{"formula": "hexagonal GdCuIn", "sg": "P-62m", "xc": "MACE-MPA-0 (machine-learned potential)", "shear modulus (Hill average) [GPa]": 31.55, "Young's modulus (Hill average) [GPa]": 82.26, "elastic constant C11 [GPa]": 112.5, "elastic constant C12 [GPa]": 37.28, "elastic constant C13 [GPa]": 62.32, "elastic constant C33 [GPa]": 80.63}
{"formula": "trigonal Ba3MnSb2O6", "sg": "P-3m1", "case": "(10-10) face, 5.0 Å film", "xc": "HSE06", "density of states within about 0.2 eV of the Fermi level [states/eV per atom]": 0.244, "spin polarisation near the Fermi level [%]": 99.96, "largest spin moment on one atom [μB]": 3.361}
{"formula": "triclinic VTeSe4", "sg": "P-1", "case": "2D sheet, 2 layers", "xc": "LDA", "work function [eV]": 5.07}
{"formula": "tetragonal ordered Zr0.2Ti0.8Fe", "sg": "P4/mmm", "case": "neutral Ti vacancy defect (site 1 of 2), 40-atom cell", "xc": "HSE06", "density of states within about 0.4 eV of the Fermi level [states/eV per atom]": 0.220}